| formula | symmetry | system | method | remark | E_surf [J m⁻²] |
|---|---|---|---|---|---|
| corundum-type Ti2O3 | R-3c | (0001) facet, thickness t = 9.3 Å | DFT-PBE | doubtful: it includes the strain energy of another functional's geometry | 1.58 |
| ordered Ga0.5Al0.5N | R3m | (11-20) facet, thickness t = 7.8 Å | DFT (r2SCAN) | - | 2.27 |